DFT results

Within EAM (force field), WPt2Cu (P4/mmm) (-0.75% biaxial strain in the (100) plane) is found to have a lowest optical-branch frequency at the BZ center (negative for an imaginary mode) of 72.07 cm⁻¹.
Within r2SCAN, In3Sc2La (No. 123) is found to have a lowest optical-branch frequency at the BZ center (negative for an imaginary mode) of 70.17 cm⁻¹.
Within HSE06, chalcopyrite CuGaSe2 (I-42d) (+1% biaxial strain in the (100) plane) is found to have a lowest optical-branch frequency at the BZ center (negative for an imaginary mode) of 64.60 cm⁻¹.
Al2Zr (No. 191) (uniaxially strained by -3% along [1-100]) was studied in r2SCAN, where its lowest optical-branch frequency at the BZ center (negative for an imaginary mode) equals 150.6 cm⁻¹.
Ti2Hf2N3 (No. 44) was studied in PBEsol, where its lowest optical-branch frequency at the BZ center (negative for an imaginary mode) equals 131.6 cm⁻¹, its electron-phonon coupling constant λ equals 0.443 and its mean free path of electrons at 300 K equals 5.295 nm.
Within LDA, SnTe2 (No. 194) (lattice fixed to that of TiTe2) is found to have a lowest optical-branch frequency at the BZ center (negative for an imaginary mode) of 44.04 cm⁻¹.
HP-clinoenstatite MgSiO3 was studied in rigid-ion Morse (force field), where its lowest optical-branch frequency at the BZ center (negative for an imaginary mode) equals 102.4 cm⁻¹.
Sn2Cu2Sr (No. 12) (uniaxially strained by +1% along [001]) was studied in HSE06, where its lowest optical-branch frequency at the BZ center (negative for an imaginary mode) equals 92.50 cm⁻¹.
Within CHGNet 0.3.0 (machine-learned potential), GaInPAs (No. 160) (under biaxial strain of -1.5% in the (0001) plane) is found to have a lowest optical-branch frequency at the BZ center (negative for an imaginary mode) of 16.42 cm⁻¹.
AgRbF5 (No. 12) was studied in PET-MAD-S 1.6 (machine-learned potential), where its lowest optical-branch frequency at the BZ center (negative for an imaginary mode) equals 85.67 cm⁻¹.
Within PBEsol, LaInSiSn (No. 47) is found to have a lowest optical-branch frequency at the BZ center (negative for an imaginary mode) of -44.85 cm⁻¹.
ordered Ga0.4Al0.6P (No. 8) was studied in r2SCAN, where its lowest optical-branch frequency at the BZ center (negative for an imaginary mode) equals 98.10 cm⁻¹, its average high-frequency dielectric constant equals 8.098 and its mean long-wavelength refractive index equals 2.846.
Within r2SCAN, Ga5PAs2Sb2 (No. 44) is found to have a lowest optical-branch frequency at the BZ center (negative for an imaginary mode) of 50.90 cm⁻¹.
Within PET-OMAD-S (machine-learned potential), Ga3RhIr2Mg3 (No. 189) is found to have a lowest optical-branch frequency at the BZ center (negative for an imaginary mode) of 82.27 cm⁻¹.
Within PBEsol, InRu3SiGe (No. 139) is found to have a lowest optical-branch frequency at the BZ center (negative for an imaginary mode) of 23.73 cm⁻¹.
Ti2NbSn (Ama2) was studied in PBEsol, where its lowest optical-branch frequency at the BZ center (negative for an imaginary mode) equals 85.49 cm⁻¹.
Within HISS, MoC (Cmcm) (on the lattice of MoB) is found to have a lowest optical-branch frequency at the BZ center (negative for an imaginary mode) of 146.5 cm⁻¹.
SiH3I (No. 31) (pressurized to 1.5 GPa) was studied in CHGNet 0.3.0+D3(BJ) (machine-learned potential), where its lowest optical-branch frequency at the BZ center (negative for an imaginary mode) equals 43.86 cm⁻¹.
Rb2AuF5 (P4/mmm) (on the lattice of Rb2CuF5) was studied in SevenNet-l3i5 (machine-learned potential), where its lowest optical-branch frequency at the BZ center (negative for an imaginary mode) equals -141.9 cm⁻¹.
Within PET-OMAD-S (machine-learned potential), CuAg3 (No. 25) is found to have a lowest optical-branch frequency at the BZ center (negative for an imaginary mode) of 73.63 cm⁻¹.
Within PBEsol, Co2C (No. 58) (uniaxially strained by -1.2% along [100]) is found to have a lowest optical-branch frequency at the BZ center (negative for an imaginary mode) of 147.8 cm⁻¹.
Within r2SCAN, rhombohedral TiBaO3 (pressurized to 15 GPa) (remark: doubtful: two programs disagree under PBEsol) is found to have a lowest optical-branch frequency at the BZ center (negative for an imaginary mode) of 132.4 cm⁻¹, an αV/3 (300 K) of 7.877 ppm/K and a mean Gruneisen parameter ⟨γ⟩ (300 K) of 2.120. In the lab, TiBaO3 (P4mm) at ambient pressure shows a linear thermal expansion coefficient of 10.2 10⁻⁶/K (ceramic, 296 K). In the lab, TiBaO3 (tetragonal perovskite, P4mm) at ambient pressure shows a Grüneisen parameter of 1 (293 K).
Within r2SCAN, ordered Ga0.75Al0.25N (No. 121) (under biaxial strain of -1.2% in the (001) plane) is found to have a lowest optical-branch frequency at the BZ center (negative for an imaginary mode) of 205.8 cm⁻¹, an average κL at 300 K of 127.9 W m⁻¹ K⁻¹, a basal-plane (⊥ c) lattice thermal conductivity at T = 300 K of 128.2 W m⁻¹ K⁻¹, a lattice thermal conductivity parallel to c (300 K) of 127.4 W m⁻¹ K⁻¹ and an orientation-averaged phonon thermal conductivity at 300 K for isotopically pure material of 140.9 W m⁻¹ K⁻¹.
CdCu4Sc (No. 216) (under biaxial strain of -2.4% in the (110) plane) was studied in PET-MAD-S 1.6 (machine-learned potential), where its lowest optical-branch frequency at the BZ center (negative for an imaginary mode) equals 115.3 cm⁻¹.